Simulation summary

| Compound | Symmetry | Functional | Remark | Result |
|---|---|---|---|---|
| HfNbO8TaV | Cmm2 | PET-OMat-S (machine-learned potential) | without LO-TO splitting | highest zone-center phonon 786 cm-1 |
| Au5Cu3Sn8 intermetallic | C2/m | r²SCAN | - | density of states within about 0.4 eV of the Fermi level 0.333 states/eV per atom |
| AsBiCaMg2 | P3m1 | GGA-PBEsol | - | lattice constant a 4.533 Å; lattice constant c 7.338 Å; density 4.737 g/cm³; mean distance to the nearest neighbour 2.816 Å |
| ZrTi3O8 | Pm | GGA-PBEsol | - | shortest distance from Zr to its first shell of neighbours 1.930 Å; longest distance from Zr to its first shell of neighbours 2.138 Å |